DFT results

Formula  Space group  System  Method  Result
Al2B3N5  Cm  -4.5% biaxial strain in the (001) plane  GW (G0W0@PBE)  calculated minimum direct band gap 4.201 eV
CuCNTe  R3m  -  GW (G0W0@PBE)  calculated energy band gap 2.32 eV
ordered In0.5Ga0.5P0.5Sb0.5  P3m1  -  DFT-PBEsol  V/N 27.0 Å³/atom
GaAl2SbAs2  I-4m2  -  SevenNet-l3i5 (machine-learned potential)  frequency of the lowest Γ-point optical mode (negative values denote imaginary frequencies) 73.82 1/cm